formula & symmetry & system & method & work function Φ [eV] \\
\hline
TiRuRhIn & F$\bar{4}$3m, cubic & (110) slab, 4.4 Å thick & HSE06 & 4.57 \\